| Crystal | Space group | System | expt. | Method | Result |
|---|---|---|---|---|---|
| HfPdCu | I4mm | -1.5% biaxial strain in the (110) plane | - | SevenNet-l3i5 (machine-learned potential) | cell volume per atom 16 Å³ per atom |
| Cr2Se3 | P-31c | - | Cr2Se3 (M (monoclinic, I2/m), C2/m): density = 5.8 g/cm³ | r²SCAN | cell length a 6.333 Å; c-axis length 11.78 Å; calculated density 5.537 g/cm3; mean nearest-neighbour distance 2.521 Å; minimum distance from Cr to its nearest neighbors 2.514 Å; largest Cr–ligand distance in the first coordination shell 2.566 Å |